Cd4SiGeSe8 in No. 38 by GAM -> onset of strong absorption (10 per μm) 2.509 eV, reflectance at 589 nm 25.65 %, refractive index at 589 nm 3.034, extinction coefficient at 589 nm 0.227, refractive index at 193 nm 1.945, extinction coefficient at 193 nm 1.861
(1 0 0)-oriented NaO surface in No. 71, 12.5-Å-thick slab by hybrid DFT (HSE06) -> surface energy 0.65 J/m2
SnMgO2 in No. 40, N_O center (next to 1 Mg and 3 Sn), 1 of 16 replaced by DFT-PBEsol -> net spin moment of the cell 0.998 μB, largest spin moment on one atom 0.221 μB
W4Se7S in No. 8 by HSE06+D3(BJ) -> computed band gap 1.45 eV
(1 0 0)-oriented PdRh2 surface in No. 139, 8.1-Å-thick slab by BLYP (remark: doubtful: it includes the strain energy of another functional's geometry) -> surface energy 1.39 J/m2
(0 0 1)-oriented W6Ta5Hf surface in No. 71, 6.8-Å-thick slab by DFT (r2SCAN) -> mean distance to the nearest neighbour 2.769 Å, distance between the film's outermost nuclei 4.534 Å, shortest distance between two atoms 2.761 Å
InAl4PSb4 in I-4, (100) surface, 9.6 Å film by HSE12 -> electron affinity 4.23 eV
Ta5Ru in P4/mmm, (110) surface, 6.8 Å film by r²SCAN+SOC (remark: doubtful: it includes the strain energy of another functional's geometry) -> surface energy 2.83 J/m2